MgO(100)-supported Pt_5 cluster (bare support), lowest flat-lying form | r²SCAN+rVV10 (remark: the program warned about an electronic state; the flat form may be barely stable, or a saddle) | shortest Pt-Pt distance within the cluster 2.40 Å | shortest distance to a surface O atom 2.05 Å | net Bader charge on the cluster -0.76 e | net Hirshfeld spin moment on the cluster 0.1 μB | adhesion energy against the free cluster frozen in this shape (positive if bound) 4.15 eV
ZrN(100)-supported Pt_5 cluster (bare support), lowest heaped or upright form | r²SCAN+rVV10 | shortest Pt-Pt distance within the cluster 2.61 Å | shortest distance to a surface N atom 2.09 Å | net Bader charge on the cluster -2.74 e | net Hirshfeld spin moment on the cluster 0.6 μB | adhesion energy against the free cluster frozen in this shape (positive if bound) 14.42 eV
Pt4 cluster on freestanding monolayer MoS2 with one in 16 top S atoms missing, lowest flat-lying form | r²SCAN+rVV10 (remark: the flat form isn't level) | shortest Pt-Pt distance within the cluster 2.55 Å | shortest distance to a surface S atom 2.27 Å | net Bader charge on the cluster -0.28 e | net Hirshfeld spin moment on the cluster 1.6 μB | adhesion energy against the free cluster frozen in this shape (positive if bound) 7.01 eV
cluster of 4 Pt atoms on the clean β-Si3N4(0001) surface, lowest flat-lying form | r²SCAN+rVV10 (remark: the surface is metastable, as it has a lower form) | shortest Pt-Pt distance within the cluster 2.59 Å | shortest distance to a surface N atom 1.96 Å | net Bader charge on the cluster -1.19 e | net Hirshfeld spin moment on the cluster 0.0 μB | adhesion energy against the free cluster frozen in this shape (positive if bound) 15.21 eV
3-atom Pt nucleus on a Cu(100) substrate, lowest flat-lying form | r²SCAN+rVV10 | shortest Pt-Pt distance within the cluster 2.56 Å | shortest distance to a surface Cu atom 2.47 Å | net Bader charge on the cluster -1.29 e | net Hirshfeld spin moment on the cluster 0.0 μB | adhesion energy against the free cluster frozen in this shape (positive if bound) 11.44 eV
5-atom Pt nucleus on a Ru(0001) substrate, lowest heaped or upright form | r²SCAN+rVV10 | shortest Pt-Pt distance within the cluster 2.63 Å | shortest distance to a surface Ru atom 2.54 Å | net Bader charge on the cluster -1.15 e | net Hirshfeld spin moment on the cluster 0.0 μB | adhesion energy against the free cluster frozen in this shape (positive if bound) 13.85 eV
Pt_2/graphene, lowest flat-lying form | r²SCAN+rVV10 | shortest Pt-Pt distance within the cluster 2.60 Å | shortest distance to a surface C atom 2.06 Å | net Bader charge on the cluster 0.06 e | net Hirshfeld spin moment on the cluster 0.0 μB | adhesion energy against the free cluster frozen in this shape (positive if bound) 1.67 eV
1T-HfS2-monolayer-supported Pt3 cluster, lowest form found, including any reaction with the surface | r²SCAN+rVV10 (remark: it reacts with the surface, and a lower structure may well be missing) | shortest Pt-Pt distance within the cluster 2.76 Å | shortest distance to a surface S atom 2.33 Å | net Bader charge on the cluster -0.75 e | net Hirshfeld spin moment on the cluster 0.0 μB | adhesion energy against the free cluster frozen in this shape (positive if bound) 8.53 eV
homoepitaxial Pt cluster of 6 atoms on Pt(111), lowest flat-lying form | r²SCAN+rVV10 (remark: the program warned about an electronic state) | shortest Pt-Pt distance within the cluster 2.60 Å | shortest distance to a surface Pt atom 2.61 Å | net Bader charge on the cluster -0.20 e | net Hirshfeld spin moment on the cluster 0.0 μB | adhesion energy against the free cluster frozen in this shape (positive if bound) 13.73 eV
a 6-atom Pt cluster on bare TaC(100), lowest flat-lying form | r²SCAN+rVV10 | shortest Pt-Pt distance within the cluster 2.74 Å | shortest distance to a surface C atom 1.98 Å | net Bader charge on the cluster -2.44 e | net Hirshfeld spin moment on the cluster 0.0 μB | adhesion energy against the free cluster frozen in this shape (positive if bound) 18.78 eV
Pt_2 supported on single-layer h-BN, lowest heaped or upright form | r²SCAN+rVV10 | shortest Pt-Pt distance within the cluster 2.32 Å | shortest distance to a surface N atom 2.17 Å | net Bader charge on the cluster -0.10 e | net Hirshfeld spin moment on the cluster 1.9 μB | adhesion energy against the free cluster frozen in this shape (positive if bound) 1.32 eV
4-atom Pt nucleus on a Mo(110) substrate, lowest heaped or upright form | r²SCAN+rVV10 | shortest Pt-Pt distance within the cluster 2.56 Å | shortest distance to a surface Mo atom 2.52 Å | net Bader charge on the cluster -2.27 e | net Hirshfeld spin moment on the cluster 0.0 μB | adhesion energy against the free cluster frozen in this shape (positive if bound) 15.19 eV
platinum cluster (n = 5) on a bare monoclinic-phase HfO2(-111) substrate, lowest flat-lying form | r²SCAN+rVV10 (remark: the flat form isn't level) | shortest Pt-Pt distance within the cluster 2.45 Å | shortest distance to a surface O atom 2.00 Å | net Bader charge on the cluster -0.36 e | net Hirshfeld spin moment on the cluster 0.0 μB | adhesion energy against the free cluster frozen in this shape (positive if bound) 7.76 eV
platinum cluster (n = 2) on a bare WC(0001) substrate with an tungsten-terminated surface, lowest heaped or upright form | r²SCAN+rVV10 | shortest Pt-Pt distance within the cluster 2.40 Å | shortest distance to a surface W atom 2.55 Å | net Bader charge on the cluster -0.93 e | net Hirshfeld spin moment on the cluster 1.0 μB | adhesion energy against the free cluster frozen in this shape (positive if bound) 5.67 eV
4-atom Pt nucleus on a Ti(0001) substrate, lowest flat-lying form | DFT-PBEsol (remark: includes a change of the slab's own moment; the program warned about an electronic state; the slab's magnetism may be an artefact) | shortest Pt-Pt distance within the cluster 2.67 Å | shortest distance to a surface Ti atom 2.38 Å | net Hirshfeld spin moment on the cluster 0.0 μB | adhesion energy against the free cluster frozen in this shape (positive if bound) 23.14 eV
platinum cluster (n = 6) on a bare TiN(111) substrate with an titanium-terminated surface, lowest heaped or upright form | DFT-PBEsol (remark: the slab's magnetism may be an artefact) | shortest Pt-Pt distance within the cluster 2.56 Å | shortest distance to a surface Ti atom 2.44 Å | net Bader charge on the cluster -4.94 e | net Hirshfeld spin moment on the cluster 0.0 μB | adhesion energy against the free cluster frozen in this shape (positive if bound) 27.44 eV